Computed values

Q: What does r2SCAN give for Ba<sub>4</sub>Zn<sub>4</sub>Ge<sub>19</sub> [I-42m]?
A: The bulk modulus is 60 GPa.

Q: What does the study of doping limits (r²SCAN, against HSE06's band edges) give for Cu<sub>2</sub>ZnAl<sub>3</sub>PS<sub>5</sub> [P-4]?
A: The p-type doping limit above the valence-band top is 1.05 eV, the n-type doping limit below the conduction-band bottom is 1.05 eV and the lower doping limit is 1.05 eV.

Q: What does r2SCAN give for LiInO<sub>2</sub> [I4<sub>1</sub>/amd]?
A: The volume is 10.9 Å³ per atom.

Q: What does r²SCAN+rVV10 give for PbLa3Sb4Se4S8 [P1]?
A: The volume is 25.6 Å³ per atom.

Task: estimate the HSE06+TS (on r²SCAN+D4's structures) result for chalcostibite CuSbS<sub>2</sub> [Pnma] (scheme: MBD-FI, parts: layers).
Answer: exfoliation energy in HSE06+TS 49.4 meV/Å²

Q: What does RPBE give for Ni<sub>2</sub>PtIrO<sub>8</sub>(010) surface [Cmmm] (slab: large)?
A: The adsorption energy of H by RPBE is -1.48 eV.

Task: estimate the r2SCAN result for Fe<sub>2</sub>CoSn [Cmcm].
Answer: density 8.52 g/cm³, energy above competing phases 187 meV/atom, cohesive energy 4.27 eV/atom and states at Fermi level 0.44 per eV per atom

Q: What does r2SCAN give for Co<sub>2</sub>Pt<sub>3</sub> [I4/mmm]?
A: The density is 16.98 g/cm³, the cohesive energy is 5.44 eV/atom and the states at Fermi level is 0.684 per eV per atom.